Calculated properties

a free-standing (001) film of 7 cation layers cut from brookite (Pbca) TiO2, indexed on a 9.2 × 5.4 × 5.1 Å cell, bare; r²SCAN+rVV10 (remark: not checked against measurements; these methods wrongly put other TiO2 phases below rutile); energy relative to bulk rutile (P42/mnm): 296.5 meV per cation; E$_{bulk}$(parent crystal) − E$_{bulk}$(rutile, P42/mnm): -15.8 meV per cation